Calculated properties

formula, space group, theory, CBM effective mass [m_0]
MnBeRb2S4, No. 70, r²SCAN+rVV10, 4.20